Computed values

We ran PET-OMAD-S (machine-learned potential) on MoN₂Ti in P3̄m1, no. 164 and found that its incompressibility is 305 GPa.
When LiCuIn2Te4 in I-4 is calculated with PBEsol, the incompressibility is 37 GPa.
When CdMgSSe in P3m1, no. 156 is calculated with SevenNet-0 (machine-learned potential), the incompressibility is 45 GPa.
We ran PBE on P₂TaV in Imm2, no. 44 and found that its incompressibility is 188 GPa.
We ran PBEsol on InN₃Ti₂ in P3̄m1, no. 164 and found that its incompressibility is 246 GPa.
We ran PBEsol on Co₂Sb in P4/nmm, no. 129 and found that its incompressibility is 137 GPa.
We ran PET-OMAD-S (machine-learned potential) on Cd₆SSe₅ in P31m, no. 157 and found that its incompressibility is 53 GPa.
We ran PBE on calcium hafnium sulfide (CaHfS₃) in R32, no. 155 and found that its incompressibility is 69 GPa.
When rock salt lead(II) selenide is calculated with rVV10+SOC, the incompressibility is 48 GPa. Measurements on it find a bulk modulus of 50 GPa.
When C₂CrTi in R3̄m, no. 166 is calculated with SevenNet-l3i5 (machine-learned potential), the incompressibility is 251 GPa.
We ran SevenNet-l3i5 (machine-learned potential) on Ba₂BiO₆Pb in C2/m, no. 12 and found that its incompressibility is 103 GPa.
When CdMgO₂ in P4/mmm, no. 123 is calculated with PBE+D3(BJ), the incompressibility is 136 GPa.